Simulation summary

Within DFT (PBEsol), the (100) surface of B5N4P (I-4) (9.0 Å film) is found to have a surface energy of 3.1 J/m².

The (100) surface of BeAg2SnS4 (I-42m) (5.2 Å film) was studied in mBEEF (remark: doubtful: it includes the strain energy of another functional's geometry), where its surface energy equals 0.6 J/m².

Within HISS, the (110) face of TaCoNiAl (F-43m) (4.2 Å film) (remark: doubtful: it includes the strain energy of another functional's geometry) is found to have a surface energy of 2.3 J/m².

The (100) surface of Ni5Al3 (Pbam) (7.4 Å film) was studied in DFT (r2SCAN), where its surface energy equals 2.4 J/m².

Within DFT-LDA, the (010) face of MoBiO$_4$ (Pnc2) (8.1 Å film) (remark: doubtful: it includes the strain energy of another functional's geometry) is found to have a surface energy of 0.7 J/m².

The (001) surface of Rb2TcBr2I4 (C2/m) (18.9 Å film) was studied in DFT (r2SCAN) (remark: doubtful: a label or description may not fit the structure that was computed), where its surface energy equals 0.1 J/m².

Within hybrid DFT (HSE06), the (110) face of HfWO$_4$ (I4$_1$md) (9.6 Å film) (remark: doubtful: it includes the strain energy of another functional's geometry) is found to have a surface energy of 1.1 J/m².

Within hybrid DFT (HSE06), the (0001) face of Sc$_4$Rh$_2$Ga (R-3m) (14.5 Å film) (remark: doubtful: it includes the strain energy of another functional's geometry) is found to have a surface energy of 1.1 J/m².

Within DFT-LDA, the (11-20) face of BaIrGa$_2$ (R-3m) (8.6 Å film) (remark: doubtful: it includes the strain energy of another functional's geometry) is found to have a surface energy of 1.2 J/m².

Within HISS, the (100) face of ZrCd (P4/nmm) (9.2 Å film) (remark: doubtful: it includes the strain energy of another functional's geometry) is found to have a surface energy of 1.6 J/m².

The (101) face of Ni$_5$Ga$_4$Al (P4/mmm) (8.5 Å film) was studied in DFT (r2SCAN), where its surface energy equals 2.0 J/m².

Within DFT-LDA, the (11-20) face of LiLuTe$_2$ (R-3m) (6.3 Å film) (remark: doubtful: it includes the strain energy of another functional's geometry) is found to have a surface energy of 0.8 J/m².

The (100) face of LuAlSi (Cmcm) (7.9 Å film) was studied in N12 (remark: doubtful: it includes the strain energy of another functional's geometry), where its surface energy equals 1.7 J/m².

Within hybrid DFT (HSE06), the (10-10) surface of NbIrIn (P-62m) (6.7 Å film) (remark: doubtful: it includes the strain energy of another functional's geometry) is found to have a surface energy of 2.3 J/m².

The (110) face of YAlC (Cmcm) (6.5 Å film) was studied in hybrid DFT (HSE06) (remark: doubtful: it includes the strain energy of another functional's geometry), where its surface energy equals 2.0 J/m².

The (110) face of Nb$_2$CrMn (Fm-3m) (6.5 Å film) was studied in DFT (r2SCAN), where its surface energy equals 2.2 J/m².

The (100) face of K$_2$MgGeS$_4$ (C2) (7.1 Å film) was studied in DFT (r2SCAN), where its surface energy equals 0.2 J/m².

The (11-20) face of BaRhAg$_2$In$_4$ (R-3m) (11.5 Å film) was studied in PET-OMat-S (machine-learned potential), where its surface energy equals 0.5 J/m².

The (110) face of WIr$_2$Al (P4/mmm) (6.0 Å film) was studied in DFT (r2SCAN), where its surface energy equals 3.1 J/m².

Within MS0, the (100) surface of LaCoPO (P4/nmm) (9.7 Å film) (remark: doubtful: it includes the strain energy of another functional's geometry) is found to have a surface energy of 1.0 J/m².

Within DFT (PBEsol), the (110) face of Sc$_5$Co$_2$ (C2/c) (10.8 Å film) is found to have a surface energy of 1.5 J/m².

Within EAM (force field), the (001) face of NiCu$_3$ (Pmmn) (8.6 Å film) is found to have a surface energy of 2.2 J/m².

The (110) face of TiPt (P4/mmm) (13.8 Å film) was studied in hybrid DFT (HSE06) (remark: doubtful: it includes the strain energy of another functional's geometry), where its surface energy equals 2.4 J/m².

The (10-10) face of Zr$_2$V$_3$Pt (P6$_3$/mmc) (13.2 Å film) was studied in hybrid DFT (HSE06) (remark: doubtful: it includes the strain energy of another functional's geometry), where its surface energy equals 2.4 J/m².

Within SevenNet-0+D3(BJ) (machine-learned potential), the (11-20) face of AgF$_2$H (R-3m) (9.2 Å film) is found to have a surface energy of 0.3 J/m².

The (001) face of Ta$_2$Mo$_5$ (I4/mmm) (11.1 Å film) was studied in SOGGA (remark: doubtful: it includes the strain energy of another functional's geometry), where its surface energy equals 4.2 J/m².

Within SCAN+rVV10, the (110) face of ScAuAg (P4/mmm) (9.9 Å film) (remark: doubtful: it includes the strain energy of another functional's geometry) is found to have a surface energy of 1.4 J/m².

The (110) face of Fe$_4$PdNi$_5$ (Pmmm) (8.2 Å film) was studied in DFT-LDA (remark: doubtful: it includes the strain energy of another functional's geometry), where its surface energy equals 2.8 J/m².

Within DFT-LDA, the (100) face of CoCuAl (P2$_1$/m) (11.5 Å film) (remark: doubtful: it includes the strain energy of another functional's geometry) is found to have a surface energy of 2.3 J/m².

Within SevenNet-0 (machine-learned potential), the (10-10) face of ScAg$_3$Zn$_2$ (P6$_3$/mmc) (3.9 Å film) is found to have a surface energy of 1.1 J/m².

Within DFT (PBEsol), the (11-20) face of PbAl$_2$ZrO$_6$ (P-3m1) (5.2 Å film) is found to have a surface energy of 0.7 J/m².

The (001) face of NiPt (I4$_1$/amd) (3.8 Å film) was studied in CHGNet 0.3.0 (machine-learned potential), where its surface energy equals 1.6 J/m².